{"formula": "C2H8AsNO3", "sg": "P2_1", "xc": "r²SCAN + spin-orbit coupling", "valence spin splitting [meV]": 0.00, "conduction spin splitting [meV]": 0.00}
{"formula": "AcO4N", "sg": "Pmmn", "xc": "r²SCAN + spin-orbit coupling", "valence spin splitting [meV]": 0.00, "valence spin splitting coefficient α [eV Å]": 0.00, "conduction spin splitting [meV]": 0.00, "conduction spin splitting coefficient α [eV Å]": 0.00}
{"formula": "K5AuO2Br2", "sg": "Pbam", "xc": "r²SCAN + spin-orbit coupling", "valence spin splitting [meV]": 0.00, "valence spin splitting coefficient α [eV Å]": 0.00, "conduction spin splitting [meV]": 0.00, "conduction spin splitting coefficient α [eV Å]": 0.00}
{"formula": "Na2UO2Se2", "sg": "C2/m", "xc": "r²SCAN + spin-orbit coupling", "valence spin splitting [meV]": 0.00, "valence spin splitting coefficient α [eV Å]": 0.00, "conduction spin splitting [meV]": 0.00, "conduction spin splitting coefficient α [eV Å]": 0.00}
{"formula": "Hg2SrBr6", "sg": "C2/m", "xc": "r²SCAN + spin-orbit coupling", "valence spin splitting [meV]": 0.00, "valence spin splitting coefficient α [eV Å]": 0.00, "conduction spin splitting [meV]": 0.00, "conduction spin splitting coefficient α [eV Å]": 0.00}
{"formula": "PdRb2Se2", "sg": "Immm", "xc": "r²SCAN + spin-orbit coupling", "valence spin splitting [meV]": 0.00, "valence spin splitting coefficient α [eV Å]": 0.00, "conduction spin splitting [meV]": 0.00, "conduction spin splitting coefficient α [eV Å]": 0.00}
{"formula": "spinel Al2ZnSe4", "xc": "r²SCAN + spin-orbit coupling", "valence spin splitting [meV]": 0.00, "valence spin splitting coefficient α [eV Å]": 0.00, "conduction spin splitting [meV]": 0.00, "conduction spin splitting coefficient α [eV Å]": 0.00}
{"formula": "Rb3AsF6", "sg": "R3", "xc": "r²SCAN + spin-orbit coupling", "valence spin splitting [meV]": 0.00, "conduction spin splitting [meV]": 12, "conduction spin splitting coefficient α [eV Å]": 0.09}
{"formula": "PtLi4SiO6", "sg": "C2", "xc": "r²SCAN + spin-orbit coupling", "valence spin splitting [meV]": 170, "conduction spin splitting [meV]": 34, "conduction spin splitting coefficient α [eV Å]": 0.17}
{"formula": "TiPaNaO5", "sg": "C2/c", "xc": "r²SCAN + spin-orbit coupling", "valence spin splitting [meV]": 0.00, "valence spin splitting coefficient α [eV Å]": 0.00, "conduction spin splitting [meV]": 0.00, "conduction spin splitting coefficient α [eV Å]": 0.00}
{"formula": "PbSr3Te4", "sg": "Pmmm", "xc": "r²SCAN + spin-orbit coupling", "valence spin splitting [meV]": 0.00, "valence spin splitting coefficient α [eV Å]": 0.00, "conduction spin splitting [meV]": 0.00, "conduction spin splitting coefficient α [eV Å]": 0.00}
{"formula": "C30H36S4", "sg": "P-1", "xc": "r²SCAN + spin-orbit coupling", "valence spin splitting [meV]": 0.00, "valence spin splitting coefficient α [eV Å]": 0.00, "conduction spin splitting [meV]": 0.00, "conduction spin splitting coefficient α [eV Å]": 0.00}
{"formula": "Tl2SeHI", "sg": "P2_1/m", "xc": "r²SCAN + spin-orbit coupling", "valence spin splitting [meV]": 0.00, "valence spin splitting coefficient α [eV Å]": 0.00, "conduction spin splitting [meV]": 0.00, "conduction spin splitting coefficient α [eV Å]": 0.00}
{"formula": "CeNaCsSe3", "sg": "P2_1/m", "xc": "r²SCAN + spin-orbit coupling", "valence spin splitting [meV]": 0.00, "valence spin splitting coefficient α [eV Å]": 0.00, "conduction spin splitting [meV]": 0.00, "conduction spin splitting coefficient α [eV Å]": 0.00}
{"formula": "Bi2S3O12", "sg": "R-3c", "xc": "r²SCAN + spin-orbit coupling", "valence spin splitting [meV]": 0.00, "valence spin splitting coefficient α [eV Å]": 0.00, "conduction spin splitting [meV]": 0.00, "conduction spin splitting coefficient α [eV Å]": 0.00}
{"formula": "Mg3K2SiP4", "sg": "C222", "xc": "r²SCAN + spin-orbit coupling", "valence spin splitting [meV]": 0.00, "conduction spin splitting [meV]": 1}
{"formula": "PaSr2Tl3Se6", "sg": "C2/m", "xc": "r²SCAN + spin-orbit coupling", "valence spin splitting [meV]": 0.00, "valence spin splitting coefficient α [eV Å]": 0.00, "conduction spin splitting [meV]": 0.00, "conduction spin splitting coefficient α [eV Å]": 0.00}
{"formula": "HfCd2PbO6", "sg": "R3", "xc": "r²SCAN + spin-orbit coupling", "valence spin splitting [meV]": 20, "valence spin splitting coefficient α [eV Å]": 0.07, "conduction spin splitting [meV]": 0.00}
{"formula": "NH4BC4N4", "sg": "I4_1/a", "xc": "r²SCAN + spin-orbit coupling", "valence spin splitting [meV]": 0.00, "valence spin splitting coefficient α [eV Å]": 0.00, "conduction spin splitting [meV]": 0.00, "conduction spin splitting coefficient α [eV Å]": 0.00}
{"formula": "MgAs4", "sg": "P2_1/c", "xc": "r²SCAN + spin-orbit coupling", "valence spin splitting [meV]": 0.00, "valence spin splitting coefficient α [eV Å]": 0.00, "conduction spin splitting [meV]": 0.00, "conduction spin splitting coefficient α [eV Å]": 0.00}
{"formula": "C8H7ClO2S", "sg": "P2_1/c", "xc": "r²SCAN + spin-orbit coupling", "valence spin splitting [meV]": 0.00, "valence spin splitting coefficient α [eV Å]": 0.00, "conduction spin splitting [meV]": 0.00, "conduction spin splitting coefficient α [eV Å]": 0.00}
{"formula": "C9H16B10N2", "sg": "P-1", "xc": "r²SCAN + spin-orbit coupling", "valence spin splitting [meV]": 0.00, "valence spin splitting coefficient α [eV Å]": 0.00, "conduction spin splitting [meV]": 0.00, "conduction spin splitting coefficient α [eV Å]": 0.00}
{"formula": "LiNa2RbCl4", "sg": "Cmcm", "xc": "r²SCAN + spin-orbit coupling", "valence spin splitting [meV]": 0.00, "valence spin splitting coefficient α [eV Å]": 0.00, "conduction spin splitting [meV]": 0.00, "conduction spin splitting coefficient α [eV Å]": 0.00}
{"formula": "LiGeCl3", "sg": "R3m", "xc": "r²SCAN + spin-orbit coupling", "valence spin splitting [meV]": 42, "conduction spin splitting [meV]": 0.00, "conduction spin splitting coefficient α [eV Å]": 0.10}